At the harmonic transition-state theory on rev-vdW-DF2 level, the splitting of surface-bound HBr into adsorbed bromine and hydrogen atoms on Al-terminated Al3Ta(110) (remark: this method missed its lab check on barriers; a lower minimum than the products' lies just after the saddle) shows a log10 of the backward rate constant in site⁻¹ s⁻¹ at 300 °C and unit coverages of 1.5.
According to scalar-relativistic r²SCAN, an isolated pair of neutral Ru and Pd atoms (lowest electronic state found, the interaction energy over the bare nuclei's repulsion) (remark: not checked against measurements) has a screening function Φ(R = 0.35 Å) of 0.0973, a screening function Φ(R = 0.4 Å) of 0.0762, a screening function Φ(R = 0.45 Å) of 0.0609, a screening function Φ(R = 0.5 Å) of 0.0498, a screening function Φ(R = 0.6 Å) of 0.0341 and a screening function Φ(R = 0.7 Å) of 0.0231.
According to B2GP-PLYP-D3(BJ)//ωB97X-D3(BJ), the gas-phase EI fragmentation CClBrI2 + e⁻ → [CClBrI]⁺ + I + 2e⁻ (remark: this method's mean absolute error is over its lab check's limit) has a thermodynamic threshold (T = 0 K) of 9.32 eV.
According to r²SCAN on r²SCAN+rVV10 geometries, a C atom (in C2H5Al; bonded to 3 H and C) of the adsorbed product of the step O-H* + O-AlEt2* → (O)2AlEt* + C2H6 (earlier: AlEt3 monomer binds at O-H and loses Et as C2H6) on amorphous SiO2 with 4.1 OH per nm² (coverage 0.69 per nm²) (remark: one small patch, and a learned potential made the glass; the surface is metastable, as it has a lower form; the product may have lower forms) has a Bader atomic charge q(C) in the electronic ground state of 0.05 e, a net Bader charge of the core-ionized carbon atom, core-hole charge included of -1.09 e and an extra electrons in the adsorbate's Bader volumes with the core hole relative to the ground state (overestimate of charge transfer) of 0.07.
At the r²SCAN+rVV10 level, hexafluoroacetylacetone (enol) adsorbed on bare Co(0001) (molecular adsorbate, areal density 0.68 nm⁻²) shows a shortest C(adsorbate)-Co(surface) bond length of 1.95 Å, a shortest O(adsorbate)-Co(surface) bond length of 2.03 Å, a maximum adsorption-induced C–O bond length change of 0.137 Å, a largest C-C bond length change upon adsorption of 0.094 Å and a maximum adsorption-induced O–H bond length change of -0.038 Å.
According to r²SCAN+rVV10, the etch step (*NH)2(*O)Si(OH) + HF(g) + NH3(g) → (*NH)2(*O)SiF + H2O(g) + NH3(g) (HF replacing OH, with NH3 as the proton's relay) on amorphous Si2N2O with NH2, OH and NH surface densities of 1.7, 3.4 and 3.4 nm⁻², respectively (at the Si atom initially bonded to two O (1.62, 1.66 Å) and two N (1.70, 1.73 Å), 1.62 Å bond cleaved, 1.18 nm² surface cell) (remark: one patch of a glass that a learned potential made; one site of one small amorphous model; the saddle covers only a later part of the step; the surface is metastable, as it has a lower form) has a difference in outward supercell dipole between the transition state and the starting surface (TS minus surface) of 0.40 e Å, a q_Hirshfeld(reacting Si, TS) of 0.51 e, a q_Hirshfeld(reacting O, TS) of -0.19 e, a q_Hirshfeld(reacting F, TS) of -0.22 e and a q_Hirshfeld(reacting N, TS) of -0.19 e.
At the ωB97M-V/SMD//B3LYP-D4 level, the aqueous cleavage of the Si-C bond of Si(OH)3-CH2CH2SiH3 (a cluster model of SiC or SiCO) by HF (3 further explicit waters, etchant at 1 mol/L, associative path) (remark: this method missed its lab check) shows a ΔG‡(25 °C, largest rise from reactants or any earlier minimum) of 163.0 kJ/mol, a log10 of the pseudo-first-order Eyring rate constant per bond in s⁻¹ at 25 °C and 1 mol/L etchant of -15.8 and a log10 k_Eyring (second order, per bond, k in L mol⁻¹ s⁻¹, dilute limit, 25 °C) of -15.8.
At the RPBE//r²SCAN+rVV10 level, the etch step (*Si)2(*SiCl)SiCl + HCl(g) → (*Si)(*SiCl)SiCl2 + *SiH (HCl breaking the Si-Si back bond; biaxially strained by +2%) on Si(100)-(2×1), with one Cl on each dimer atom (1.23 nm² cell) (remark: r2SCAN+rVV10 missed its lab check on barriers) shows an activation energy from the adsorbed state of 2.06 eV, a transition-state energy minus the sum of the isolated reactant energies of 2.11 eV, a reverse activation energy of 1.31 eV and an effective barrier (largest energy rise from an earlier to a later state along the pathway) of 2.11 eV.
At the r²SCAN-D4//PBE0-D3(BJ) level, the gas-phase reaction Rh(MeCp)(CO)2 → Rh(CO)2 + MeCp (remark: not checked against measurements) shows a bond dissociation energy at 298 K (as an enthalpy) of 356.2 kJ/mol.
According to rev-vdW-DF2, the band of the scissor of CH2 bonded to C and S (one mode per cell) at the reacting site after the step EtSH → SEt* + H* (EtSH dissociates at a bond to H) on clean (110) surface of molybdenum (cell area 1.1 nm²) (remark: such values missed their lab check in r2SCAN+rVV10; the product may have lower forms) has a vibrational frequency in the harmonic approximation of 1403 cm^-1.
According to r²SCAN+rVV10, RuO4 adsorbed on a full inhibitor layer of acetic acid (bound by AcOH + NH2* → C2H3O2* + NH3; 4.3 per nm²), less one molecule per cell, on amorphous Si3N4 surface with 4.3 NH2 nm⁻² and 4.3 NH nm⁻² (1.16 nm² supercell) (remark: one patch of a glass that a learned potential made; the slab has a lower form) has a d_min(O_molecule–H_surface) of 2.01 Å, a precursor Ru height relative to the top of the undisturbed layer (highest heavy atom) of -0.1 Å and a Bader net charge of the adsorbate of -0.13 e.
According to r²SCAN+rVV10, the TaC(100)-supported Co_4 cluster (bare support) (most stable structure located, not reacted with the substrate) (remark: this method missed its lab check) has an average adatom–adatom binding energy per atom of the cluster, isolated-adatom reference (positive = attractive) of 0.92 eV, an energy to remove one atom from the cluster as an isolated adatom of 1.39 eV, an average binding energy per atom of the supported cluster, free-atom reference (positive = bound) of 3.90 eV and a ΔE of fission into supported clusters of size 2 and 2 of 1.20 eV.
According to rev-vdW-DF2, H atom transfer from adsorbed CH3CH2CH2CH2 to the Si-terminated NbSi2(10-12) surface, leaving CH3CH2CH2CH* (remark: this method missed its lab check; the barrier may be too low, as DFT didn't follow the whole path) has a forward barrier E_a,fwd, referenced to the adsorbed reactant of 0.89 eV.
According to r²SCAN, an In atom (neighbours O at 2.16, 2.16, 2.16, 2.18, 2.27 and 2.38 Å; nearest metal Ga at 2.97 Å; 2.6 Å from the defect) at interstitial H (charge +1; as a hydroxyl; nearest metals In at 2.6 Å, In at 2.7 Å, Zn at 2.7 Å, Zn at 2.8 Å and Zn at 3.0 Å) in amorphous InGaZnO_x (In/Ga/Zn molar ratio 2/1/2) (remark: not checked against measurements; a learned potential made the glass; without the cell's charged background, about 0.2 eV higher per unit of positive charge; with the core hole its sign may differ) has an initial-state ΔBE(In 1s) vs. the In mean in the defect-free film of 0.22 eV and a change in the atom's initial-state In 1s binding energy on introducing the defect of 0.29 eV.
At the HSE06 ΔSCF level, a Si atom (bonded to 1 P at 2.29 Å, 2 Si at 2.37 to 2.38 Å and 1 Ge at 2.40 Å; bonded to the added P; 1.8 Å into the Si0.75Ge0.25 from the Si0.75Ge0.25/SiO2 interface at the channel's upper face) at a Si dangling bond (backed by one Ge, one O and one Si) with P in place of the Si (charge 0; 0.5 Å into the Si0.75Ge0.25 from the Si0.75Ge0.25/SiO2 interface at the channel's upper face) in a stack of HfO2 with an interfacial layer of SiO2 on Si0.75Ge0.25(001) strained to match silicon (remark: atoms' shifts narrowly missed their lab check; one small model of the interface; the alloy is an ordered stand-in; the frozen core made Si's shifts 12% too large in test molecules) shows an E_B(Si 2p, with defect) − E_B(Si 2p, same atom without defect) of 0.26 eV.
According to r²SCAN on HSE06 geometries, Fe on Si's site in 4H-SiC (P63mc) (4H polytype, charge +1, spin 3/2, on the hexagonal site of Si, about C3v symmetry, nucleus: Si with 4 C at 1.87 to 1.89 Å, 3.13 Å from the atom with the most spin, mean of 3 alike) (remark: the ground state is unsure) has a N↑ − N↓ in the atom's Voronoi cell of 0.023 electrons.
According to r²SCAN, wurtzite-structure Al0.67Sc0.33N with 2.08% of its cation sites occupied by Lu (fully relaxed, single Al31Sc16LuN48 SQS) has a piezoelectrically stiffened longitudinal sound velocity along the c axis of 8.52 km s⁻¹.
According to LAK on r²SCAN geometries, a Zn atom (bonded to 3 O; to 4 O without the defect; 2.35 Å from the defect) at an O vacancy holding one H (charge +1; as H on metal; the missing O was bonded to 1 Ga and 2 Zn; nearest metals Ga at 1.8 Å, Zn at 1.9 Å, Zn at 2.3 Å, Zn at 2.6 Å and Ga at 3.3 Å) in amorphous InGaZnO_x (In/Ga/Zn molar ratio 1/3/6) (remark: such values missed their lab check; a learned potential made the glass) has a ⁶⁷Zn NMR quadrupolar coupling parameter C_Q of 52.2 MHz.
According to r²SCAN, an O atom (bonded to 3 In and 1 Zn; 3.82 Å from the defect) at interstitial H (charge +1; as a hydroxyl; nearest metals Zn at 2.3 Å, Zn at 2.4 Å, In at 2.4 Å, Zn at 2.4 Å and In at 2.8 Å) in non-crystalline In-Zn oxide of metal composition In:Zn = 1:2 (remark: not checked against measurements; a learned potential made the glass; without the cell's charged background, about 0.2 eV higher per unit of positive charge; with the core hole its sign may differ) has an initial-state ΔBE(O 1s) vs. the O mean in the defect-free film of 0.41 eV and a change in the atom's initial-state O 1s binding energy on introducing the defect of 0.12 eV.
At the r²SCAN level, an extra K atom in hydrogenated amorphous silicon nitride (SiN:H) with 20% H (charge +1, mean over cells) (remark: the glass is a bond-switching model; the guest binds to a flaw of the glass in some cells) shows a Bader charge of K in the initial state of the migration of 0.83 e, a net spin moment at the start of migration of 0 Bohr magnetons, a distance from K to its nearest atom at the start of migration of 2.56 Å and an E_strain of the glass (initial state of migration) of 0.45 eV.
At the LAK on r²SCAN geometries level, an O atom (bonded to 2 In and 2 Zn at 2.00 to 2.19 Å) in amorphous InGaZnO_x (In/Ga/Zn molar ratio 2/1/1) (defect-free, melt-quenched sample 4) (remark: such values missed their lab check; a learned potential made the glass) shows an oxygen-17 quadrupolar coupling C_Q of 2.90 MHz.
According to r²SCAN molecular dynamics, one impact of a neutral 50 eV Ar atom on bare Cu(111) slab (impact along the surface normal, target point offset 0.1 Å from the highest Cu, initial lateral distances 0.10 Å to top Cu and 1.36 Å to subsurface Cu (2.1 Å deep), substrate temperature 0 K, depths referenced to the highest host atom, positive inward) (remark: one trajectory, not a mean) has a PE gain (t = 31.4 fs) of 12.29 eV, a PE gain (t = 44.1 fs) of 10.66 eV, a PE gain (t = 58.1 fs) of 21.08 eV, a PE gain (t = 70.9 fs) of 18.80 eV, a PE gain (t = 83.8 fs) of 21.78 eV and a PE gain (t = 124.9 fs) of 26.92 eV.
According to r²SCAN, Si migration by the interstitial mechanism in monoclinic HfO2 (P21/c) (path: the lowest for long-range travel within one plane, charge +4) (remark: not checked against measurements) has a lowest eigenvalue of the saddle-point elastic dipole tensor relative to the orientation-averaged ground state (positive for lattice expansion) of -19.9 eV, a middle principal value of the elastic dipole difference between the transition state and the orientational average of the ground state, positive for expansion of 5.0 eV and a ΔP_max, largest principal elastic dipole of the transition state after subtracting the orientation-averaged ground-state dipole (positive for dilatation of the crystal) of 17.1 eV.
According to ωB97M-V//ωB97X-D3(BJ), BH2⁻ formation through loss of neutral CF3 in DEA to gaseous BH2(CF3) (remark: not checked against measurements; a ground state's spin is unsure) has a thermodynamic threshold (T = 0 K) of 4.23 eV.